Computed values

## monoclinic ZrBr2I2 (C2/c)
r2SCAN+D3(BJ) results
remark: doubtful
mean electron effective mass: 2.36 electron masses

## Zr2Co2Ga (C2/m)
PET-OMat-S (machine-learned potential) results
volume: 16.0 Å³ per atom